Calculated properties

| crystal | symmetry | theory | B_0 [GPa] |
|---|---|---|---|
| In₂SiS | P4̄m2 | DFT (r2SCAN) | 55 |